DFT results

HSE06 run on LaTiNO2 in I212121 finished: computed energy band gap = 2.29 eV
HSE06 run on CsKCd₂SPo₂ in Cm, (001) biaxial strain, ε = +1.2% finished: unit-cell edge length a = 15.12 Å, b = 4.780 Å, cell parameter along the c axis = 8.828 Å, D_calc = 5.225 g/cm³, mean nearest-neighbor separation = 2.875 Å, shortest bond length from S to its first coordination sphere = 2.513 Å
PBEsol run on MgRh5 in R32, +2.4% biaxial strain in the (0001) plane finished: lowest zone-center optical phonon frequency (negative if imaginary) = 90.00 cm^-1
LDA run on DyPdBi in F-43m (remark: not the ground state) finished: density of states N(E) averaged over approximately EF ± 0.2 eV = 2.727 states/eV per atom, mean Fermi speed = 0.305 10⁵ m/s, spin polarization around the Fermi energy = -95.60 %, largest local spin magnetic moment μ_spin = 5.040 μ_B
SevenNet-0 (machine-learned potential) run on Cu₅Ge in Cmmm (remark: without LO-TO splitting) finished: highest-frequency Γ mode without LO–TO splitting = 205 cm^-1
rSCAN run on KBrCl₂ in P6₃/mmc finished: average volume per atom = 39.6 Å^3/atom
PBEsol run on Fe3PtCo2 in Cmmm finished: formation energy per atom = -0.02 eV/atom
r2SCAN+rVV10 run on ordered NaHgTe₀.₂₅Se₀.₇₅ in Cm finished: formation energy per atom = -0.64 eV/atom
HSE06 run on V4ZnCuC2 in P-6m2 finished: computed energy band gap = 0.00 eV
PBEsol run on Ba₂SrCd₂ in P3̄m1, fixed Ba₂SrIn₂ cell finished: phonon-limited basal-plane resistivity at 300 K = 110.2 μΩ·cm, e-ph resistivity at 300 K (I ∥ c) = 79.59 μΩ·cm, electron-phonon coupling parameter = 0.688, conduction-electron mean free path at 300 K = 2.528 nm
PBEsol run on Li₂PbGeTeS₂Se in Cm finished: average volume per atom = 22.6 Å^3/atom
HSE06 run on Ba4MgTe5 in R-3m finished: bulk elastic modulus = 33 GPa
r2SCAN run on Mn₂Co₃RuSn₂ in Fmmm finished: average volume per atom = 13.9 Å^3/atom
LAK run on HfTi₂Re in Immm finished: density of states N(E) averaged over approximately EF ± 0.2 eV = 0.744 states/eV per atom, mean Fermi speed = 2.964 10⁵ m/s
PBEsol run on NaBeP in P4/nmm finished: static dielectric constant ε0 = 12.6
PBEsol run on ZnSiSb2 in Pna21 finished: formation energy per atom = 0.06 eV/atom
r2SCAN run on Cs2NiBr5 in I4mm (remark: without LO-TO splitting) finished: highest-frequency Γ mode without LO–TO splitting = 272 cm^-1
PET-OMat-S+D3(BJ) (machine-learned potential) run on Rb₃LuBr₄Cl₂ in P1̄ finished: average volume per atom = 36.7 Å^3/atom
PBEsol run on Mg₃GeTe₄ in I4̄2m finished: C13 = 31.51 GPa, C33 = 41.92 GPa, C44 = 1.00 GPa, ν (Hill average) = 0.461
r2SCAN run on AuVS₂ in R3̄m finished: density of states N(E) averaged over approximately EF ± 0.2 eV = 0.486 states/eV per atom, mean Fermi speed = 3.425 10⁵ m/s, Voigt–Reuss–Hill shear modulus = 49.23 GPa, Young's modulus E in the Hill approximation = 127.8 GPa, C11 = 150.4 GPa, C12 = 33.12 GPa
sX-LDA run on SeOF2 in P21/m, at 3 GPa finished: computed energy band gap = 5.18 eV
r2SCAN run on ordered Cd₀.₄Zn₀.₆S in R3m finished: average volume per atom = 21.8 Å^3/atom
r2SCAN run on HfGaAl₂ in I4/mmm finished: density of states N(E) averaged over approximately EF ± 0.2 eV = 0.269 states/eV per atom, mean Fermi speed = 7.798 10⁵ m/s, free-carrier plasma energy averaged over all directions = 5.219 eV, Drude plasma frequency for light polarized in the basal plane = 5.421 eV, c-axis Drude plasma frequency = 4.790 eV, (ρλ)_avg over directions = 15.18 10⁻¹⁶ Ω m²
r2SCAN run on MoNi₂Al in P4/mmm (remark: doubtful) finished: mean Fermi speed = 3.485 10⁵ m/s